DFT results

When ordered Ta₄AlSi₀.₅Ge₀.₅ in P422 is calculated with r²SCAN-L, the volume is 17 Å³ per atom. When GeB₂ZrS₃O₃ in P1 is calculated with r2SCAN meta-GGA, the crystal density is 3.134 g/cm^3, the ⟨dNN⟩ is 1.663 Å, the unit-cell parameter a is 5.403 Å, the unit-cell parameter b is 5.707 Å, the lattice constant c is 6.772 Å and the average distance from the Ge site to its 6 nearest neighbors is 2.906 Å.